First-principles data

At the DFT (r2SCAN) level, a manganese substitutional on cadmium (Mn_Cd) in chalcopyrite cadmium tin arsenide in I4̄2d (substitution level 1/8) shows a lattice parameter a of 6.132 Å, a cell parameter along the c axis of 11.97 Å, a doped-site bond distance d_avg, averaged over the 4 nearest neighbours of 2.561 Å and a change in cell volume per atom of -0.877 %.
According to DFT (r2SCAN), Na substituting for Si (site 2 of 2) in Pd2Si in P31m (1 in 9) has a lattice parameter a of 6.570 Å, a cell parameter along the c axis of 3.480 Å, a doped-site bond distance d_avg, averaged over the 9 nearest neighbours of 2.803 Å and a change in cell volume per atom of 2.378 %.
According to hybrid DFT (HSE06), KLaIn2Cl6 in R3 has a lattice parameter a of 7.928 Å and a cell parameter along the c axis of 20.07 Å.
According to DFT (r2SCAN), a carbon substitutional on nitrogen (C_N) (site 3 of 7) in Y₃Sc₄N₇ in Imm2 (substitution level 1/14) has a lattice parameter a of 3.311 Å, a b-axis lattice constant of 4.717 Å, a cell parameter along the c axis of 23.19 Å, a doped-site bond distance d_avg, averaged over the 6 nearest neighbours of 2.329 Å and a change in cell volume per atom of 0.871 %.
According to DFT (PBEsol), Mn3Ge in I4/mmm has a lattice parameter a of 3.673 Å and a cell parameter along the c axis of 6.980 Å. In the lab, it shows a = 3.81, c = 7.26 Å (tetragonal).
At the DFT (r2SCAN) level, CaMg3Zn8 in Cm shows a lattice parameter a of 9.053 Å, a b-axis lattice constant of 5.223 Å and a cell parameter along the c axis of 9.115 Å.
At the DFT (r2SCAN) level, Co₂PtNiCu₄ in P3m1 shows a lattice parameter a of 2.560 Å, a cell parameter along the c axis of 16.86 Å, a ρ of 10.86 g cm⁻³, a mean distance to the closest neighbouring atom of 2.525 Å and a minimum atomic pair distance r_min of 2.487 Å.
At the DFT (PBEsol) level, Rb₂Li₂SeTe in P4mm shows a lattice parameter a of 4.727 Å, a cell parameter along the c axis of 7.683 Å, a ρ of 3.786 g cm⁻³, a mean distance to the closest neighbouring atom of 2.986 Å and a mean separation ⟨d⟩ between selenium and its 4 closest neighbors of 2.711 Å.
At the r²SCAN+D3(BJ) level, Sn₅S₉Se in P3m1 shows a lattice parameter a of 3.676 Å and a cell parameter along the c axis of 29.91 Å.
At the hybrid DFT (HSE06) level, Cs₃CoCl₅ in I4/mcm shows a lattice parameter a of 9.383 Å and a cell parameter along the c axis of 14.73 Å. In experiments on it, a = 9.219, c = 14.554 Å (tetragonal).
At the DFT (r2SCAN) level, Ba₂SrS₃ in P3̄m1 shows a lattice parameter a of 4.449 Å and a cell parameter along the c axis of 10.93 Å.
At the DFT (r2SCAN) level, CoRhAs2 in P21/m shows a lattice parameter a of 5.475 Å, a b-axis lattice constant of 3.528 Å, a cell parameter along the c axis of 5.955 Å, a ρ of 9.001 g cm⁻³, a mean distance to the closest neighbouring atom of 2.347 Å and a lattice parameter β (conventional cell) of 90.25 deg.
According to DFT (r2SCAN), a lithium substitutional on niobium (Li_Nb) in A15 Nb₃Au (substitution level 1/24) has a lattice parameter a of 5.207 Å, a doped-site bond distance d_avg, averaged over the 14 nearest neighbours of 3.014 Å and a change in cell volume per atom of -0.549 %.
At the r²SCAN+D3(BJ) level, TiSn4S8Se2 in C2/m shows a lattice parameter a of 22.63 Å, a b-axis lattice constant of 3.639 Å, a cell parameter along the c axis of 8.671 Å, a ρ of 4.503 g cm⁻³, a mean distance to the closest neighbouring atom of 2.543 Å and a lattice parameter β (conventional cell) of 104.5 deg.
According to DFT (r2SCAN), Hg substituting for Al in double perovskite Sr2AlTaO6 in Fm-3m (1 in 4) has a lattice parameter a of 7.915 Å, a doped-site bond distance d_avg, averaged over the 6 nearest neighbours of 2.142 Å and a change in cell volume per atom of 4.740 %.
At the DFT (r2SCAN) level, a lithium substitutional on zinc (Li_Zn) (site 1 of 3) in HgZn₅Te₆ in R3 (substitution level 1/10) shows a lattice parameter a of 7.537 Å, a cell parameter along the c axis of 21.67 Å, a doped-site bond distance d_avg, averaged over the 4 nearest neighbours of 2.707 Å and a change in cell volume per atom of -0.014 %.